First-principles data

## monoclinic indium gallium zinc oxide (InGaZnO4) [P2/m], interstitial nitrogen (N_{i}), Ga/Zn row ordering, q = +3
r²SCAN results
remark: such values missed their lab check
initial-state O 1s binding-energy shift from the perfect crystal (mean over 2 atoms 1.3 Å from the defect's centre): 4.72 eV
initial-state O 1s binding-energy shift from the perfect crystal (mean over 2 atoms 2.6 Å from the defect's centre): 0.77 eV
initial-state O 1s binding-energy shift from the perfect crystal (mean over 2 atoms 3.0 Å from the defect's centre): 0.94 eV
initial-state O 1s binding-energy shift from the perfect crystal (mean over 2 atoms 3.2 Å from the defect's centre): 1.15 eV
initial-state O 1s binding-energy shift from the perfect crystal (one atom 3.4 Å from the defect's centre): 0.76 eV
initial-state O 1s binding-energy shift from the perfect crystal (one atom 4.0 Å from the defect's centre): 1.76 eV

## alpha-quartz SiO2 [P3221], C on Si's site next to interstitial Li, charge +1
r²SCAN results
remark: such values missed their lab check
initial-state O 1s binding-energy shift from the perfect crystal (mean over 2 atoms 1.2 Å from the defect's centre): 1.90 eV
initial-state O 1s binding-energy shift from the perfect crystal (mean over 2 atoms 2.3 Å from the defect's centre): 1.64 eV
initial-state Si 2p binding-energy shift from the perfect crystal (mean over 2 atoms 2.8 Å from the defect's centre): 1.22 eV
initial-state O 1s binding-energy shift from the perfect crystal (one atom 3.1 Å from the defect's centre, the lower in value of 2 sorts there): 0.84 eV
initial-state O 1s binding-energy shift from the perfect crystal (mean over 2 atoms 3.1 Å from the defect's centre, the higher in value of 2 sorts there): 1.45 eV
initial-state Si 2p binding-energy shift from the perfect crystal (mean over 2 atoms 3.6 Å from the defect's centre, the lower in value of 2 sorts there): 0.90 eV